ZnPt2Hf (space group P4/mmm, No. 123) | PET-MAD-S 1.6 (machine-learned potential) | formation enthalpy: -0.9 eV per atom
Si2Te (space group Cmcm) | optB88-vdW | average DOS within approximately ±0.2 eV of the Fermi level: 0.150 states/eV per atom